First-principles data

With PBEsol, we obtain for SbAl2P3 (P3m1) (remark: doubtful: the cell is unstable against strain in DFT) a C11 of 30.03 GPa, a C12 of 115.7 GPa, a C13 of 30.28 GPa, a C33 of 95.71 GPa and a C44 of -305.6 GPa.
Calculations on PbLa3As3S (P-6m2) with MACE-MPA-0 (machine-learned potential) (remark: doubtful: the cell is unstable against strain in DFT) yield a C11 of 55.78 GPa, a C12 of 96.75 GPa, a C13 of 25.12 GPa, a C33 of 112.9 GPa and a C44 of 10.21 GPa.
With PET-OMat-S (machine-learned potential), we obtain for MoRu2Pt2Al4 (P3m1) a C11 of 153.0 GPa, a C12 of 146.1 GPa, a C13 of 129.4 GPa, a C33 of 190.4 GPa and a C44 of 31.73 GPa.
With r2SCAN, we obtain for Ti (Im-3m) (remark: doubtful: the cell is unstable against strain in DFT) a C11 of 88.33 GPa, a C12 of 123.8 GPa and a C44 of 43.83 GPa.